Computed values

Mo2W2Ta (space group R-3m) / HSE06 / density of states within about 0.4 eV of the Fermi energy: 0.346 states/eV per atom